Calculations on a two-dimensional (2D) nanosheet of ordered TlCl0.5I0.5 [Amm2] (3-layer slab) with rev-vdW-DF2 (remark: doubtful) yield an ionization energy of 5.0 eV.

Calculations on a vacancy-ordered double perovskite rubidium hexachlorotitanate(1 1 1) slab [Fm-3m] (11.8 Å slab) with PBE yield an ionization energy of 6.7 eV.

With optB88-vdW, we obtain for the (111) surface of antifluorite Mg2Sn [Fm-3m] (11.7 Å film) an ionization energy of 3.1 eV.

Calculations on the (11-20) surface of PbSnSTe [R3m] (8.6 Å film) with r²SCAN yield an ionization energy of 4.6 eV.